Calculations on a-In-Ga-O (In:Ga = 1:5) containing an H_i defect (E_F = E_CBM, μ = ½E(H2)) with hybrid DFT (HSE06) (remark: a learned potential made the glass; not checked against measurements; some of its traps are shallow in r2SCAN, and may ionise in a larger cell) yield a standard deviation over sites of the formation energy (charge -1) of 0.36 eV. Calculations on H_O (one H on an O site) in amorphous In-Ga-Zn oxide with In:Ga:Zn = 3:2:1 (at E_F = E_CBM, against ½O2 and ½H2) with DFT (r2SCAN) (remark: a learned potential made the glass; not checked against measurements) yield a standard deviation over sites of the formation energy (charge +1) of 0.29 eV. Calculations on amorphous indium gallium oxide (1:1 In:Ga) with one O replaced by Cl (at E_F = E_CBM, against ½Cl2 and ½O2) with DFT (r2SCAN) (remark: a learned potential made the glass; not checked against measurements; some of its traps are shallow in r2SCAN, and may ionise in a larger cell) yield a standard deviation over sites of the formation energy (charge -1) of 0.51 eV. Calculations on H interstitial defect in amorphous InGaZnO4 (E_F = E_CBM, μ = ½E(H2)) with DD-PBE0 (remark: a learned potential made the glass; not checked against measurements; some of its traps are shallow in r2SCAN, and may ionise in a larger cell) yield a standard deviation over sites of the formation energy (charge -1) of 0.37 eV. Calculations on an O vacancy capturing one H in amorphous In-Zn-O (In:Zn = 1:2) (at E_F = E_CBM, against ½O2 and ½H2) with HISS (remark: a learned potential made the glass; not checked against measurements) yield a standard deviation over sites of the formation energy (charge +1) of 0.30 eV. With HSE06 (relaxed in HSE06), we obtain for F interstitial defect in amorphous In2O3 (E_F = E_CBM, μ = ½E(F2)) (remark: a learned potential made the glass; not checked against measurements) a standard deviation over sites of the formation energy (charge -1) of 0.30 eV. With DFT (r2SCAN), we obtain for a-In-Zn-O (In:Zn = 1:5) containing an F_i defect (E_F = E_CBM, μ = ½E(F2)) (remark: a learned potential made the glass; not checked against measurements) a standard deviation over sites of the formation energy (charge -1) of 0.31 eV. With HSE06 (relaxed in HSE06), we obtain for oxygen vacancy in amorphous In–Ga–Zn–O (In:Ga:Zn = 3:1:2) (E_F = E_CBM, μ = ½E(O2)) (remark: a learned potential made the glass; not checked against measurements; some of its traps are shallow in r2SCAN, and may ionise in a larger cell) a standard deviation over sites of the formation energy (charge 0) of 0.38 eV. Calculations on an O vacancy capturing one H in amorphous In-Zn-O (In:Zn = 5:1) (at E_F = E_CBM, against ½O2 and ½H2) with hybrid DFT (HSE06) (remark: a learned potential made the glass; not checked against measurements; some of its traps are shallow in r2SCAN, and may ionise in a larger cell) yield a standard deviation over sites of the formation energy (charge -1) of 0.65 eV. Calculations on H_O (one H on an O site) in amorphous In-Ga-Zn oxide with In:Ga:Zn = 3:1:1 (at E_F = E_CBM, against ½O2 and ½H2) with HISS (remark: a learned potential made the glass; not checked against measurements) yield a standard deviation over sites of the formation energy (charge +1) of 0.52 eV. Calculations on F interstitial in 5:1:3 (In:Ga:Zn) amorphous In-Ga-Zn oxide (E_F = E_CBM, μ = ½E(F2)) with HISS (remark: a learned potential made the glass; not checked against measurements) yield a standard deviation over sites of the formation energy (charge -1) of 0.29 eV. Calculations on a-In-Zn-O (In:Zn = 2:1) containing an O_i defect (E_F = E_CBM, μ = ½E(O2)) with DD-PBE0 (remark: a learned potential made the glass; not checked against measurements, and a related check on crystals missed) yield a standard deviation over sites of the formation energy (charge 0) of 0.21 eV and a standard deviation over sites of the formation energy (charge -2) of 0.22 eV. Calculations on F interstitial in 2:1:2 (In:Ga:Zn) amorphous In-Ga-Zn oxide (E_F = E_CBM, μ = ½E(F2)) with HISS (remark: a learned potential made the glass; not checked against measurements) yield a standard deviation over sites of the formation energy (charge -1) of 0.27 eV. With HISS, we obtain for an O vacancy holding two H in amorphous In-Zn oxide (In:Zn = 1:3) (Fermi level at the conduction band minimum, against ½O2 and ½H2) (remark: a learned potential made the glass; not checked against measurements) a standard deviation over sites of the formation energy (charge +2) of 0.40 eV and a standard deviation over sites of the formation energy (charge 0) of 0.32 eV. Calculations on oxygen vacancy in amorphous gallium–zinc oxide (Ga:Zn atomic ratio 1:1) (E_F = E_CBM, μ = ½E(O2)) with HISS (remark: a learned potential made the glass; not checked against measurements) yield a standard deviation over sites of the formation energy (charge +2) of 0.97 eV and a standard deviation over sites of the formation energy (charge 0) of 0.38 eV. With DD-PBE0, we obtain for Cl on O's site in amorphous In-Ga-Zn oxide (In:Ga:Zn = 2:3:1) (Fermi level at the conduction band minimum, against ½Cl2 and ½O2) (remark: a learned potential made the glass; not checked against measurements) a standard deviation over sites of the formation energy (charge +1) of 0.40 eV. With DD-PBE0, we obtain for N occupying the oxygen site in amorphous 1:2:1 In-Ga-Zn oxide (at E_F = E_CBM, against ½N2 and ½O2) (remark: a learned potential made the glass; not checked against measurements, and a related check on crystals missed) a standard deviation over sites of the formation energy (charge +1) of 0.57 eV and a standard deviation over sites of the formation energy (charge -1) of 0.32 eV. Calculations on H_O (one H on an O site) in amorphous In-Ga-Zn oxide with In:Ga:Zn = 1:3:2 (at E_F = E_CBM, against ½O2 and ½H2) with HISS (remark: a learned potential made the glass; not checked against measurements; some of its traps are shallow in r2SCAN, and may ionise in a larger cell) yield a standard deviation over sites of the formation energy (charge -1) of 0.56 eV. Calculations on an O vacancy capturing one H in amorphous In-Ga-O (In:Ga = 3:1) (at E_F = E_CBM, against ½O2 and ½H2) with DD-PBE0 (remark: a learned potential made the glass; not checked against measurements; some of its traps are shallow in r2SCAN, and may ionise in a larger cell) yield a standard deviation over sites of the formation energy (charge -1) of 0.54 eV. With hybrid DFT (HSE06), we obtain for H_O (one H on an O site) in amorphous In-Ga-Zn oxide with In:Ga:Zn = 1:1:2 (at E_F = E_CBM, against ½O2 and ½H2) (remark: a learned potential made the glass; not checked against measurements; some of its traps are shallow in r2SCAN, and may ionise in a larger cell) a standard deviation over sites of the formation energy (charge -1) of 0.52 eV. Calculations on H interstitial in 1:3:6 (In:Ga:Zn) amorphous In-Ga-Zn oxide (E_F = E_CBM, μ = ½E(H2)) with HISS (remark: a learned potential made the glass; not checked against measurements) yield a standard deviation over sites of the formation energy (charge +1) of 0.25 eV and a standard deviation over sites of the formation energy (charge -1, counting only the hydride at -1) of 0.39 eV. Calculations on F on O's site in amorphous In-Ga-Zn oxide (In:Ga:Zn = 1:4:1) (Fermi level at the conduction band minimum, against ½F2 and ½O2) with HSE06 (relaxed in HSE06) (remark: a learned potential made the glass; not checked against measurements) yield a standard deviation over sites of the formation energy (charge +1) of 0.43 eV. Calculations on an O vacancy capturing one H in amorphous Ga-Zn-O (Ga:Zn = 1:2) (at E_F = E_CBM, against ½O2 and ½H2) with DFT (r2SCAN) (remark: a learned potential made the glass; not checked against measurements) yield a standard deviation over sites of the formation energy (charge +1) of 0.31 eV. With DD-PBE0, we obtain for Cl occupying the oxygen site in amorphous 10:1:1 In-Ga-Zn oxide (at E_F = E_CBM, against ½Cl2 and ½O2) (remark: a learned potential made the glass; not checked against measurements; the sites that gave a value needn't be typical; some sites trap no further electrons; some of its traps are shallow in r2SCAN, and may ionise in a larger cell) a standard deviation over sites of the formation energy (charge -1) of 0.58 eV.